According to PBEsol, Au$_2$CuAlTe$_4$ (Aem2) (at 1.5 gigapascals) has a density of states within about 0.4 eV of the Fermi level of 0.500 states/eV per atom.
According to rVV10, HfTiTe$_4$ (P2/c) has a density of states within about 0.4 eV of the Fermi level of 0.484 states/eV per atom.
At the PBEsol level, LaCu$_2$AsP (Cmcm) shows a density of states within about 0.4 eV of the Fermi level of 0.358 states/eV per atom.
According to vdW-DF-cx, La$_2$Co$_2$PbGe$_3$Si$_2$ (C2) has a density of states within about 0.4 eV of the Fermi level of 0.399 states/eV per atom.